DFT results

Calculations on orthorhombic RuAs2(001) with a tetragonal ZnSnP2(101) overlayer with r2SCAN+rVV10 yield a work of separation of 1.55 J/m², a shortest distance across of 2.35 Å and an interface dipole of -0.25 eV.